When an In atom (bonded to 6 O at 2.08 to 2.39 Å) in amorphous InGaZnO_x (In/Ga/Zn molar ratio 3/1/1) (defect-free, quenched sample 8) is calculated with HSE06 on r2SCAN geometries (remark: such values missed their lab check, which had only other elements; a learned potential made the glass), the C_Q (e²qQ/h) of ¹¹⁵In is -236 MHz. When the (B_Si + F_O) complex in N2 O1 Si2 (Cmc2_1) (charge -1, spin 1/2, about C1 symmetry, nucleus: B with 3 N at 1.47 to 1.49 Å, part of the defect, 3.5 Å from the atom with the most spin) is calculated with PBEsol on HSE06 geometries (remark: this charge is never the stable one), the isotropic ¹¹B hyperfine coupling constant is -0.34 MHz, the ¹¹B anisotropic hyperfine constant b (A∥ = a + 2b) is 1.16 MHz, the e²qQ/h for ¹¹B is 2.99 MHz and the Voronoi spin population of the atom is 0.026 electrons.